DFT results

Q: What does PET-OMat-S (machine-learned potential) give for P substituting for Te in La2BiTe (R-3m) (1 in 7)?
A: The substitution energy E<sub>sub</sub> is 0.1 eV.

Task: estimate the r2SCAN result for C1 Ge9(11-20) (#160) (5.8 Å slab).
Answer: ⟨d<sub>NN</sub>⟩ 2.286 Å, height difference between the highest and lowest nuclei in the film 4.861 Å and shortest interatomic contact 1.530 Å

Q: What does HSE06 give for Co3 Fe5 Pd2 (#123) (remark: doubtful: it includes the strain energy of another functional's geometry)?
A: The ΔE<sub>f</sub> is -0.3 eV per atom.

Q: What does BLYP give for a thin film exposing the (001) face of In2 Ni2 Sr1 (thickness: approx. 10 Å, indexing: ordered cell, substitution: Tl for outermost In) (remark: doubtful)?
A: The near-Fermi-level density of states (DOS, window half-width ≈ 0.2 eV) is 0.679 states/eV per atom.

Task: estimate the r2SCAN result for Mn substituting for Ti in Ti4Co7Ge6 (Im-3m) (1 in 8).
Answer: near-Fermi-level density of states (DOS, window half-width ≈ 0.4 eV) 0.598 states/eV per atom, spin polarisation near the Fermi level 12.22 %, M<sub>tot</sub> per cell 15.38 Bohr magnetons and maximum spin magnetic moment on a single atom 3.792 Bohr magnetons

Task: estimate the LDA result for a neutral Zn vacancy (next to 3 S and 1 Te) in CdZn2S2Te (P3m1) (24-atom cell).
Answer: calculated widest band gap in the vicinity of the Fermi level 0.829 eV and calculated E<sub>LUMO</sub> − E<sub>HOMO</sub> 0.000 eV

Task: estimate the r2SCAN result for a substitutional Al impurity at the B site in B2 Ba1 O6 V1 (#148) (substitution level 1/8).
Answer: M<sub>tot</sub> per cell 4 Bohr magnetons and maximum spin magnetic moment on a single atom 0.963 Bohr magnetons

Task: estimate the PBEsol result for a neutral Zr vacancy (next to 2 Ge and 2 Si) in Ge1 Si1 Zr3 (#12) (pure-element reservoirs, 30-atom supercell).
Answer: formation enthalpy 3.4 eV